CsMgP7 [P212121] by r2SCAN+rVV10 → net spin moment 0.00 μ_B/atom
Zn5Ga20O2N22 [Imm2], (010) surface by r²SCAN → IP 4.65 eV
perovskite ZnGeO₃ [Pnma, No. 62] by r²SCAN → lattice contribution to the thermal conductivity at 300 K, maximized over direction (Boltzmann equation, r2SCAN functional) 7.04 W m⁻¹ K⁻¹
Sc₅GeSe₅ [C2/m, No. 12] by r²SCAN → electrical resistivity due to phonon scattering at 300 K in the direction of highest conductivity (r²SCAN plus any spin-orbit coupling correction) 25.44 μΩ cm